r2SCAN+SOC predicts that MgGaAlSeS2Te (P1) (+1.6% biaxial strain in the (001) plane, other dimensions held) has a strain-induced change in total energy of 3.446 meV/atom and an average in-plane normal stress (+ tensile, − compressive) of 1.302 GPa.
SCAN predicts that NaAgGa₂Te₄ (I4̄) has a CBM effective mass of 0.11 m0.
CHGNet 0.3.0 (machine-learned potential) predicts that Ni₄Au (R3̄m) (at 4 GPa) (remark: without LO-TO splitting) has a highest Γ-point phonon frequency of 284 1/cm.
r²SCAN predicts that Cu₂IrMg (P4/mmm) has a calculated density of 10.74 g cm⁻³, a mean distance to the closest neighbouring atom of 2.650 Å, a unit-cell edge length a of 3.783 Å, a c of 3.712 Å and a mean distance d_avg of the 12 nearest atoms from the Mg site of 2.658 Å.